Simulation summary

[a mean-field microkinetic model on optB88-vdW//rev-vdW-DF2 (worse than guessing on published processes)] thermal atomic layer deposition of Ir on Ir(111) using IrH(PF3)4, O2 and NH3, pulsed in that order, doses: 10 Pa for 2 s then 100 Pa for 10 s then 100 Pa for 10 s, with 5 s purges (remark: this model missed its lab check; no growth of Ir; that may be false, as this functional puts deposition too far uphill; not yet steady): net Ir atom uptake per ALD cycle at 300 °C = 0.016 atoms/nm²
[DFT (r2SCAN)] ZrC (Fm-3m), In migration by the vacancy mechanism, on Zr's site, paired with a vacancy of Zr (remark: this method missed its lab check; a lower path may be missing): Ea for diffusion at constant cv = 2.66 eV
[PBEsol ΔSCF on r2SCAN+rVV10 geometries] bare (-111) surface of monoclinic ZrO2, O atom (bonded to O and 2 Zr of the surface) of adsorbed atomic O, 0.75 nm⁻² coverage (remark: its lab check passed, but had no case like this; less sure, as electrons probably drifted into a level that the hole pulls down): EB(O 1s) (adsorbate-free surface E_vac = 0, calibrated to one experimental line) = 537.59 eV, O 1s binding energy shift relative to the substrate peak = 2.25 eV
[r2SCAN on r2SCAN+rVV10 geometries] adsorbate-free Co(0001), Cl atom (in BCl2; bonded to B, and to Co of the surface; one of 2 alike) of the adsorbed product of the step BCl3 → BCl2* + Cl*, 1.19 nm⁻² coverage (remark: the product may have lower forms): ground-state partial charge on Cl from Bader analysis = -0.66 e, Bader charge of Cl with the core hole (hole charge included) = -0.07 e, screening electrons gained by the adsorbate with the core hole (Bader count, which overstates charge transfer) = 0.66